| Crystal | Space group | System | measured | Method | Remark | Result |
|---|---|---|---|---|---|---|
| Nb1 O4 Sr2 | I4/mmm | neutral O vacancy (V_O), O-rich | - | r2SCAN meta-GGA | - | ΔEf 6.1 eV |
| Ba1 Cu1 Se3 Y1 | Cmcm | - | - | r2SCAN+rVV10 | - | E_f -1.9 eV per atom |
| Cd4Te3Se | I-42m | - | - | r2SCAN meta-GGA | - | E_f -0.6 eV per atom |
| zinc antimonate | P42/mnm | - | density 6.64 g/cm³ (ordonezite) | r2SCAN meta-GGA | - | volumetric mass density 6.60 g cm⁻³; energy above the convex hull of competing phases -117 meV per atom; cohesive energy Ec 4.23 eV per atom |
| Hg12Cd11VO24 | C2/m | (10-1) surface | - | r2SCAN meta-GGA | - | surface energy 0.8 J/m² |
| ordered SiTe0.25Se0.75 | Pmn21 | - | - | r2SCAN+rVV10 | - | volumetric mass density 4.45 g cm⁻³; energy above the convex hull of competing phases 459 meV per atom; cohesive energy Ec 3.57 eV per atom |
| β-SDU | - | - | - | HSE06 hybrid DFT | - | computed bandgap energy 3.6 eV |
| Pt2 Sn1 Tb1 | P63/mmc | - | - | r2SCAN meta-GGA | - | area fraction of {0001} facets in the Wulff shape 0.3 % |
| N3 Y1 Zr2 | I4/mmm | (001) slab | - | r2SCAN+rVV10 | - | surface energy 1.6 J/m² |
| chalcopyrite magnesium silicon arsenide | - | - | - | HSE06 with spin-orbit coupling where it matters, at 300 K | - | hole density-of-states effective mass (HSE06) 0.36 m_e |
| MgCu5 | R32 | interstitial Ne | - | r2SCAN meta-GGA | with the framework broken | Eb of one added Ne atom -4.12 eV |
| Si3 Ta4 V1 | I4/mcm | (101) slab | - | r2SCAN meta-GGA | - | work function Φ 4.2 eV |
| Ba3Ti3O8 | C2/m | - | - | r2SCAN, with faces that a learned potential relaxed and DFT didn't | - | nanoparticle formation energy ΔEf at a size of 5 nm, using slab models relaxed only with a machine-learned interatomic potential -3.117 eV per atom |
| Pt6 Sb1 Zn1 | Fm-3m | - | - | r2SCAN meta-GGA | - | K0 224 GPa |
| Si4 Y2 Zr3 | P21/c | (100) slab | - | r2SCAN+rVV10 | - | surface energy 1.7 J/m² |
| CaGd4O7 | C2/m | - | - | r2SCAN meta-GGA | - | E_f -3.5 eV per atom |